DFT results

At the r2SCAN+U level, trigonal MgMnTeO₆ (space group P312) shows a phonon mean free path at 50% cumulative lattice thermal conductivity at room temperature (BTE, r2SCAN+U) of 49.7 nm and a 4-phonon to total scattering rate ratio τ_4ph⁻¹/τ_tot⁻¹ for heat-carrying modes (phonon BTE, r2SCAN+U, 300 K) of 4.2 %.
According to r²SCAN, rhombohedral Sc₂MgO (space group R-3m) has a r2SCAN electron-phonon resistivity at room temperature in the lowest-resistivity direction, including any SOC correction of 46.08 μΩ cm.
According to HSE06+D3, hexagonal NF₃ (space group P6₃mc) has a net magnetic moment μ of 0.00 Bohr magnetons per atom.
At the r²SCAN level, tetragonal Nb₅SiBi₂ (space group I4/mcm) shows a crystallographic density D_x of 10.00 g/cm³, an energy relative to competing phases of 156 meV per atom, a cohesive energy of 5.29 eV/atom and a D(E_F) of 0.63 per eV per atom.